Computed values

Within DD-r2SCAN + one-dimensional multiphonon theory with HSE06 coupling, a rhenium atom occupying a zirconium lattice site in monoclinic ZrO2 (P2_1/c) (N↑ − N↓ equivalent to 2 μB at q = -1 and 1 μB at q = -2, higher-lying local minimum at q = -2) (remark: one charge is never the lowest (negative U); a lower electronic state was found; the carrier changes its orbital on the way; such values missed their lab check badly, and real capture can be far faster) is found to have a direct multiphonon capture cross-section at 300 K (electron capture at charge -1) of 2.7e-16 cm².